| Formula | System | Method | Remark | Result |
|---|---|---|---|---|
| single Mg-for-Ti substitution 1.8 Å under the terminating Si plane of C54 TiSi2(111) | indices refer to a cell with a < b < c | rev-vdW-DF2 | the clean surface is partly reconstructed | h_Mg above the clean-surface top atomic plane -1.26 Å; off-site displacement of Mg 0.50 Å; r(Mg–nearest Si) 2.68 Å; r(Mg–nearest Ti) 3.04 Å; Bader charge on Mg 1.52 e; max. host atom displacement 0.30 Å |
| Mg_Si in WSi2(112) (tetragonal phase, Si termination, depth 4.4 Å) | - | rev-vdW-DF2 | - | h_Mg above the clean-surface top atomic plane -4.35 Å; off-site displacement of Mg 0.06 Å; r(Mg–nearest Si) 2.62 Å; r(Mg–nearest W) 2.68 Å; Bader charge on Mg 1.48 e; max. host atom displacement 0.29 Å |
| Mg in place of one Co atom 0.9 Å below the Co/Si-terminated CoSi(100) surface | Mg relaxes off the site | rev-vdW-DF2 | - | h_Mg above the clean-surface top atomic plane 0.97 Å; off-site displacement of Mg 1.84 Å; r(Mg–nearest Si) 2.55 Å; r(Mg–nearest Co) 2.76 Å; Bader charge on Mg 1.38 e; max. host atom displacement 0.35 Å |
| Mg in place of one Ti atom 2.2 Å below the Ti(0001) surface | - | rev-vdW-DF2 | magnetic, but relaxed without spin | h_Mg above the clean-surface top atomic plane -2.28 Å; off-site displacement of Mg 0.12 Å; r(Mg–nearest Ti) 2.82 Å; Bader charge on Mg 1.33 e; max. host atom displacement 0.10 Å |
| single Mg-for-Pt substitution in the uppermost atomic plane of Pt(111) | - | rev-vdW-DF2 | - | h_Mg above the clean-surface top atomic plane 0.22 Å; off-site displacement of Mg 0.22 Å; r(Mg–nearest Pt) 2.81 Å; Bader charge on Mg 1.54 e; max. host atom displacement 0.07 Å |
| Mg in place of one Ni atom 0.2 Å below the Al/Ni-terminated NiAl(110) surface | Mg relaxes off the site | rev-vdW-DF2 | - | h_Mg above the clean-surface top atomic plane 1.01 Å; off-site displacement of Mg 1.21 Å; r(Mg–nearest Al) 2.79 Å; r(Mg–nearest Ni) 3.02 Å; Bader charge on Mg 1.23 e; max. host atom displacement 0.13 Å |
| Mg in place of one Si atom 2.5 Å below the Ni/Si-terminated NiSi(111) surface | axes b < a < c | rev-vdW-DF2 | - | h_Mg above the clean-surface top atomic plane -2.26 Å; off-site displacement of Mg 0.26 Å; r(Mg–nearest Ni) 2.42 Å; r(Mg–nearest Si) 2.75 Å; Bader charge on Mg 1.49 e; max. host atom displacement 0.43 Å |
| substitutional Mg impurity at a lattice site 1.2 Å beneath the (110) surface of Cu | - | rev-vdW-DF2 | - | h_Mg above the clean-surface top atomic plane -0.90 Å; off-site displacement of Mg 0.26 Å; r(Mg–nearest Cu) 2.57 Å; Bader charge on Mg 1.46 e; max. host atom displacement 0.21 Å |
| Mg in place of one Ru atom in the top plane of the Ru(10-10) surface | - | rev-vdW-DF2 | - | h_Mg above the clean-surface top atomic plane 0.50 Å; off-site displacement of Mg 0.50 Å; r(Mg–nearest Ru) 2.79 Å; Bader charge on Mg 1.38 e; max. host atom displacement 0.07 Å |
| Mg_Pt in PtSi(011) (Si-terminated, site depth 4.0 Å) | c > a > b cell setting | rev-vdW-DF2 | - | h_Mg above the clean-surface top atomic plane -3.57 Å; off-site displacement of Mg 0.47 Å; r(Mg–nearest Si) 2.55 Å; r(Mg–nearest Pt) 2.69 Å; Bader charge on Mg 1.54 e; max. host atom displacement 0.27 Å |
| Mg in place of one Sc atom 0.2 Å below the Al/Sc-terminated Al3Sc(111) surface | - | rev-vdW-DF2 | - | h_Mg above the clean-surface top atomic plane 0.35 Å; off-site displacement of Mg 0.59 Å; r(Mg–nearest Al) 2.94 Å; Bader charge on Mg 1.32 e; max. host atom displacement 0.11 Å |
| substitutional Mg impurity at a lattice site 4.6 Å beneath the (100) surface of W | - | rev-vdW-DF2 | - | h_Mg above the clean-surface top atomic plane -4.65 Å; off-site displacement of Mg 0.01 Å; r(Mg–nearest W) 2.77 Å; Bader charge on Mg 1.49 e; max. host atom displacement 0.05 Å |
| single Mg-for-Al substitution in the surface plane of IrAl(110) with mixed Al/Ir termination | - | rev-vdW-DF2 | - | h_Mg above the clean-surface top atomic plane 0.29 Å; off-site displacement of Mg 0.29 Å; r(Mg–nearest Ir) 2.73 Å; r(Mg–nearest Al) 2.99 Å; Bader charge on Mg 1.47 e; max. host atom displacement 0.08 Å |
| substitutional Mg impurity at a lattice site 3.7 Å beneath the (100) surface of Rh | - | rev-vdW-DF2 | - | h_Mg above the clean-surface top atomic plane -3.74 Å; off-site displacement of Mg 0.01 Å; r(Mg–nearest Rh) 2.71 Å; Bader charge on Mg 1.52 e; max. host atom displacement 0.03 Å |
| Mg_Ir in IrSi(011) (Si-terminated, site depth 0.8 Å) | indexed with b < a < c, Mg off-site after relaxation | rev-vdW-DF2 | - | h_Mg above the clean-surface top atomic plane 0.21 Å; off-site displacement of Mg 1.09 Å; r(Mg–nearest Si) 2.62 Å; r(Mg–nearest Ir) 2.69 Å; Bader charge on Mg 1.48 e; max. host atom displacement 0.47 Å |